DFT results

Formula	Space group	Case	Method	Ionization potential [eV]
Sn2TeSe3	Pm	(20-1)-oriented surface, terminated by Se over Te, from the bulk band edges	r2SCAN+rVV10	5.4